Computed values

monoclinic La6AsP3Se2 [C2] by r2SCAN → DOS near EF (about ±0.4 eV) 0.334 states/eV per atom, highest Gamma-point phonon wavenumber of the calculated cell 257.2 cm⁻¹, alloy formation enthalpy from the Immm parent compounds La3As2Se and La3P2Se 0.981 meV per atom
CoIrPt4 [C2/m] by r2SCAN → DOS near EF (about ±0.4 eV) 0.971 states/eV per atom, DOS spin polarization near EF -7.09 %, maximum local spin moment 2.280 μB, alloy formation enthalpy from the Immm parent compounds IrPt2 and CoPt2 -30.06 meV per atom